Calculated properties

formula	functional	interatomic distance R(Mo-I) of the newly created bond in the first product [Å]	Mayer bond order between the newly bonded Mo and I atoms in the first product	q_Hirshfeld(Mo) in product 1 [e]	Si-F bond length in the second product (bond formed by the reaction) [Å]	Mayer bond order (MBO) of the newly formed Si–F bond in the second product	Hirshfeld partial charge q(Si) in the second product [e]
vapor-phase ligand metathesis of MoF5 with SiH2I2 giving MoF4I and SiH2FI	ωB97X-D3(BJ)	2.54	1.31	0.90	1.60	1.11	0.39